First-principles data

crystal & space group & system & measured & theory & result \\
\hline
PbSnPd$_{6}$In$_{4}$ & C2/m & +1% equibiaxial strain in (100), other strain components zero & - & DFT (r2SCAN) & avg. NN distance r$_{NN}$ 2.801 Å; minimum first-shell distance around Pd 2.733 Å; largest Pd–ligand distance in the first coordination shell 3.638 Å \\
Hf$_{2}$Si$_{6}$C$_{7}$Ge & R3m & - & - & DFT (r2SCAN) & enthalpy of formation -0.1 eV per atom \\
ordered SnS$_{0.25}$Se$_{0.25}$Te$_{0.5}$ & C2/m & - & - & DFT (r2SCAN) & calculated density 6.037 g/cm³; avg. NN distance r$_{NN}$ 3.012 Å; lattice parameter a 14.34 Å; lattice constant b 4.352 Å; unit-cell parameter c 7.528 Å; lattice angle β of the conventional cell 100.1 degrees \\
ZrTa7C4 & Pm & - & - & hybrid DFT (HSE06) & enthalpy of formation -0.7 eV per atom \\
Cs2CaPb2Te4 & C2/m & - & - & PET-OMat-S (machine-learned potential) & volume 43 Å3/atom \\
AlMgYLa & P4mm & - & - & PET-OMat-S (machine-learned potential) & G$_{H}$ 22.94 GPa; Hill Young's modulus E$_{H}$ 58.20 GPa; elastic stiffness c11 57.25 GPa; elastic stiffness c12 35.82 GPa; elastic stiffness c13 35.97 GPa; elastic stiffness c33 48.38 GPa \\
indium nitride (InN) & P$\bar{6}$m2 & - & InN (P63mc): band gap 0.7 eV (300 K, direct) & hybrid DFT (HSE06) & computed energy band gap 0.0 eV \\
CdAg$_{2}$Br$_{2}$I$_{2}$ & P1 & - & - & GFN1-xTB (tight binding) & wavenumber of the lowest-lying optical phonon at the Brillouin zone centre (negative if imaginary) 36.51 cm-1 \\
TiSe3 & Cmcm & +1.2% biaxial strain in the (010) plane & - & rev-vdW-DF2 & volume 22 Å3/atom \\
La2IrIn8 & P4/mmm & +1% uniaxial strain along [110] & - & DFT (r2SCAN) & avg. transverse strain ε$_{T}$ -0.273 % \\
Pt$_{2}$MoSe$_{6}$ & C2/m & - & - & hybrid DFT (HSE06) & magnetic moment 0.2 μB/atom \\
Xe & P63/mmc & at 1.5 GPa & - & r2SCAN+D3(BJ)-ATM+SOC & directionally averaged hole effective mass (harmonic mean) 0.992 m_e \\